compound & case & functional & remark & ¹¹⁵In NMR quadrupolar coupling parameter C_Q [MHz] \\
\hline
amorphous InGaZnO4 of low density (5.53 g/cm³) & In atom (bonded to 4 O; 2.87 Å from the defect) at interstitial H (charge -1; as H on metal; nearest metals Zn at 1.7 Å, In at 1.9 Å, Zn at 2.9 Å, In at 2.9 Å and In at 3.4 Å) & LAK on r2SCAN geometries & such values missed their lab check, which had only other elements; a learned potential made the glass; usually not the lowest form at this charge & -149 \\